Calculated properties

| formula | space group | theory | result |
|---|---|---|---|
| tetragonal ordered NbW0.2Mo0.8 | P4/mmm, no. 123 | DFT (r2SCAN) | ρλ along the worst axis 8.03 ×10⁻¹⁶ Ω m² |
| tetragonal BaNi2P4 | I4/mmm, no. 139 | DFT (r2SCAN) | ρλ along the worst axis 21.1 ×10⁻¹⁶ Ω m² |
| trigonal CaCo2P2 | P-3m1, no. 164 | DFT (r2SCAN) | ρλ along the worst axis 25.1 ×10⁻¹⁶ Ω m² |
| tetragonal TiTaWRu | P4mm, no. 99 | DFT (r2SCAN) | ρλ along the worst axis 13.2 ×10⁻¹⁶ Ω m² |
| tetragonal CaY2Cu | P4/mmm, no. 123 | DFT (r2SCAN) | ρλ along the worst axis 21.3 ×10⁻¹⁶ Ω m² |
| tetragonal Fe3NiPd12 | P4/mmm, no. 123 | DFT (r2SCAN) | ρλ along the worst axis 14.6 ×10⁻¹⁶ Ω m²; current spin polarisation P 65 % |
| orthorhombic BaCuBi3 | Pmn2_1, no. 31 | r2SCAN+rVV10 | ρλ along the worst axis 24.3 ×10⁻¹⁶ Ω m² |
| monoclinic La2GaSn2 | C2/m, no. 12 | DFT (r2SCAN) | ρλ along the worst axis 133 ×10⁻¹⁶ Ω m² |
| rhombohedral Pt3Cu4 | R-3, no. 148 | DFT (r2SCAN) | ρλ along the worst axis 12.5 ×10⁻¹⁶ Ω m² |
| monoclinic Y3Au7Si4 | C2/m, no. 12 | DFT (r2SCAN) | ρλ along the worst axis 29.4 ×10⁻¹⁶ Ω m² |
| orthorhombic Sc4SnBiN | Cmcm, no. 63 | DFT (r2SCAN) | ρλ along the worst axis 43.1 ×10⁻¹⁶ Ω m²; current spin polarisation P 32 % |
| orthorhombic Mg2PdCuGe2 | Ibam, no. 72 | DFT (r2SCAN) | ρλ along the worst axis 15.8 ×10⁻¹⁶ Ω m² |
| rhombohedral tin ditelluride | R-3m, no. 166 | r2SCAN+rVV10 | ρλ along the worst axis 44.1 ×10⁻¹⁶ Ω m² |
| tetragonal MnFe2Rh | I-4m2, no. 119 | DFT (r2SCAN) | ρλ along the worst axis 11.8 ×10⁻¹⁶ Ω m²; current spin polarisation P 22 % |
| monoclinic Mg3AuBi | P2_1/m, no. 11 | DFT (r2SCAN) | ρλ along the worst axis 28.0 ×10⁻¹⁶ Ω m² |
| orthorhombic La3Mg4Ga4 | Immm, no. 71 | DFT (r2SCAN) | ρλ along the worst axis 76.8 ×10⁻¹⁶ Ω m² |
| tetragonal Y4Ag3 | I4/mmm, no. 139 | DFT (r2SCAN) | ρλ along the worst axis 43.1 ×10⁻¹⁶ Ω m²; current spin polarisation P -18 % |
| tetragonal Ra3AlO5 | I4/mcm, no. 140 | DFT (r2SCAN) | ρλ along the worst axis 90.7 ×10⁻¹⁶ Ω m²; current spin polarisation P -100 % |
| orthorhombic Y4Cu3Ga | Pmm2, no. 25 | DFT (r2SCAN) | ρλ along the worst axis 52.3 ×10⁻¹⁶ Ω m²; current spin polarisation P 10 % |
| tetragonal Sc3Ir2Pd | P4/mmm, no. 123 | DFT (r2SCAN) | ρλ along the worst axis 26.5 ×10⁻¹⁶ Ω m² |
| tetragonal Hf2ZrInB | P4/mmm, no. 123 | DFT (r2SCAN) | ρλ along the worst axis 17.5 ×10⁻¹⁶ Ω m² |
| orthorhombic BaCuMg2Se4 | Cmcm, no. 63 | DFT (r2SCAN) | ρλ along the worst axis 118 ×10⁻¹⁶ Ω m² |
| tetragonal VPd12Bi3 | P4/mmm, no. 123 | DFT (r2SCAN) | ρλ along the worst axis 32.2 ×10⁻¹⁶ Ω m²; current spin polarisation P 0.0 % |
| tetragonal CaZn6Al | P4/mmm, no. 123 | DFT (r2SCAN) | ρλ along the worst axis 15.2 ×10⁻¹⁶ Ω m² |